Calculated properties

C14H30N8O4Pt [P-1, #2] by HSE06 -> calculated least direct gap 3.62 eV, calculated band gap with spin-orbit coupling 3.48 eV, calculated least direct gap with spin-orbit coupling 3.53 eV
La3Rh4Sb4 [Immm, #71] by r2SCAN -> states at Fermi level with spin-orbit coupling 0.45 per eV per atom
NdMnO3 [Pnma] by r2SCAN+U shifted to the HSE06 gap (remark: 4f levels left out) -> calculated onset above band gap 0.98 eV, onset of direct absorption at 10 per μm 2.78 eV, direct absorption at 589 nm 0.047 per μm, efficiency of an ideal solar cell 0.5 μm thick by direct absorption 7.7 %
NiRhIr6 [P4/mmm, #123] by r2SCAN -> plasma frequency 5.76 eV, rms Fermi velocity 4.55 ×10⁵ m/s, resistivity times mean free path 7.26 ×10⁻¹⁶ Ω m², lowest plasma frequency 4.72 eV, highest plasma frequency 6.22 eV, resistivity times mean free path along best axis 6.30 ×10⁻¹⁶ Ω m²
Ca2GeSe3 [Immm, #71] by r2SCAN+rVV10 -> hole mass (along b) 0.15 m_e, hole mass (along a) 2.9 m_e, hole mass (along c) 4.3 m_e
type-I clathrate Ge19P4Br4 by r2SCAN -> bulk modulus 76 GPa
Hf2Ti4C3P3 [C2/c] by r2SCAN -> electrons per atom (filled shells, Hf 5d) 3.0, electrons per atom (filled shells, Ti 3d) 2.8, band centre from the Fermi level (filled shells, Ti 3d) -2.69 eV, electrons per atom (filled shells, C 2p) 3.4, band centre from the Fermi level (filled shells, C 2p) -3.27 eV, electrons per atom (filled shells, P 3p) 3.8
YMoO3 [Pnma, #62] by r2SCAN+U -> largest spin moment within a sphere 1.67 μB, mean spin splitting in the top 1 eV of filled states 0.019 eV, mean spin splitting in the bottom 1 eV of empty states 0.019 eV, best other order less best altermagnet 3.8 meV per magnetic atom
K3TaO4 [I-42m, #121] by r2SCAN -> electron mass (in the ab plane) 0.61 m_e, electron mass (along c) 0.58 m_e
BaMg2NiZn [P4/mmm] by r2SCAN -> mean Bader charge (Ba) 0.99 e, mean Bader charge (Mg) 1.15 e, mean Bader charge (Ni) -2.86 e, mean Bader charge (Zn) -0.43 e
K3Re2OBr10 [I422] by r2SCAN+rVV10 -> bulk over shear modulus 1.91, longitudinal sound speed 2.72 km/s, transverse sound speed 1.51 km/s, mean sound speed 1.68 km/s, Debye temperature 162 K, minimum lattice thermal conductivity 0.34 W/(m K)
BaAsTeO6 [P312, #149] by r2SCAN -> nearest neighbours (As–O) 1.86 Å, nearest neighbours (Te–O) 2.06 Å, nearest neighbours (Ba–O) 2.71 Å
ilinskite (NaCu5O2(SeO3)2Cl3) by r2SCAN+U -> mean Bader basin volume (Na) 10.1 Å³, mean Bader basin volume (Cu) 10.9 Å³, mean Bader basin volume (Se) 16.2 Å³, mean Bader basin volume (Cl) 32.3 Å³, mean Bader basin volume (O) 13.4 Å³
NiAsSe [P21/c] by r2SCAN -> states at the Fermi level per eV per atom of its element (Ni 3d) 0.77, states at the Fermi level per eV per atom of its element (As 4s) 0.094, states at the Fermi level per eV per atom of its element (As 4p) 0.30, states at the Fermi level per eV per atom of its element (Se 4p) 0.35
AgZn2Cl5 [Cmcm, #63] by r2SCAN+rVV10 shifted to the HSE06 gap -> refractive index at 589 nm (along a) 1.76, refractive index at 589 nm (along b) 1.81, refractive index at 589 nm (along c) 1.79
LiAmCl4 [I41/a] by r2SCAN shifted to the HSE06 gap -> onset of direct absorption at 1 per μm 3.02 eV, calculated onset above band gap 0.08 eV, onset of direct absorption at 10 per μm 4.19 eV, direct absorption at 589 nm 0.00 per μm, efficiency of an ideal solar cell 0.5 μm thick by direct absorption 3.1 %
Ca3MgTe4 [Cmmm, #65] by r2SCAN+SOC -> r2SCAN gap with the coupling 1.76 eV
NaP5 [Pnma, #62] by HSE06 -> calculated band gap 2.1 eV
AgPd2(PO4)2 [Fddd] by r2SCAN -> resistivity times mean free path along worst axis 259 ×10⁻¹⁶ Ω m², spin polarisation of current -100 %
Rb3SbSe4 [Pnma, #62] by r2SCAN+rVV10 -> electron mass (along b) 0.37 m_e, electron mass (along a) 0.72 m_e, electron mass (along c) 0.82 m_e
Co4InGe6 [I-42m, #121] by r2SCAN -> field gradient Vzz (Co) -1.96 ×10²¹ V/m², field gradient's asymmetry (Co) 0.48, quadrupole coupling size (Co) 19.9 MHz, highest NQR line (Co) 4.17 MHz, field gradient Vzz (In) 12.4 ×10²¹ V/m², field gradient's asymmetry (In) 0.00
SmNiGe [Pnma] by r2SCAN -> volume 18 Å³/atom
C10H18AuClCuN4O4 [C222_1, #20] by r2SCAN+rVV10 -> mean Bader basin volume (N) 14.7 Å³, mean Bader basin volume (H) 6.2 Å³, mean Bader basin volume (Cu) 9.8 Å³, mean Bader basin volume (Au) 33.6 Å³, mean Bader basin volume (C) 9.0 Å³, mean Bader basin volume (O) 16.6 Å³
Zr2NiP [Amm2, #38] by r2SCAN -> interband ε2 (0.5 eV) 39, interband ε2 (0.75 eV) 42, interband ε2 (1 eV) 35, interband ε2 (1.25 eV) 20, interband ε2 (1.5 eV) 22, interband ε2 (2 eV) 22
Fr2ZrBr6 [Fm-3m] by r2SCAN+rVV10 -> mean Bader basin volume (Fr) 41.3 Å³, mean Bader basin volume (Zr) 12.6 Å³, mean Bader basin volume (Br) 37.9 Å³
Tl2PtI5 [Fmmm, #69] by r2SCAN+rVV10 -> wavelength (dip in reflectance) 500 nm, reflectance (dip in reflectance) 18 %
Sc4Co2In5 [P2/m, #10] by r2SCAN -> states at the Fermi level per eV per atom of its element (Sc 3d) 0.50, states at the Fermi level per eV per atom of its element (Co 3d) 0.24, states at the Fermi level per eV per atom of its element (In 5s) 0.031, states at the Fermi level per eV per atom of its element (In 5p) 0.31
Ba2ZnGe3 [P6_3/mmc, #194] by r2SCAN -> electrons per atom (filled shells, Ba 5p) 6.0, band centre from the Fermi level (filled shells, Ba 5p) -13.93 eV, electrons per atom (filled shells, Zn 3d) 10, band centre from the Fermi level (filled shells, Zn 3d) -7.44 eV, electrons per atom (filled shells, Ge 4s) 1.6, band centre from the Fermi level (filled shells, Ge 4s) -8.43 eV
HgGa2Cl8 [C2/m, #12] by r2SCAN+rVV10 -> field gradient Vzz (Ga) -5.08 ×10²¹ V/m², field gradient's asymmetry (Ga) 0.57, quadrupole coupling size (Ga) 21.0 MHz, highest NQR line (Ga) 11.0 MHz
Pt2AgIn4 [R-3m] by r2SCAN -> electrons per atom (filled shells, In 5p) 1.9, band centre from the Fermi level (filled shells, In 5p) -3.41 eV
gadolinium trihydride [P6_3/mmc, #194], 155Gd Mössbauer effect by r2SCAN -> isomer shift against a source in SmPd3 (Gd) 0.53 mm/s, quadrupole coupling (Gd) 3.82 mm/s, field gradient Vzz (Gd) 8.67 ×10²¹ V/m², field gradient's asymmetry (Gd) 0.01
Th2IrBr2 [R-3m, #166] by r2SCAN+rVV10 -> resistivity times mean free path along worst axis 796 ×10⁻¹⁶ Ω m²